B2SbP (P-4m2, tetragonal) was studied in PBEsol (remark: doubtful: it includes the strain energy of another functional's geometry), where its energy of mixing from BP and BSb in the F-43m structure equals 131.8 meV/atom.

B4SbP3 (P-43m, cubic) was studied in PBE+D3(BJ), where its energy of mixing from BP and BSb in the F-43m structure equals 112.3 meV/atom.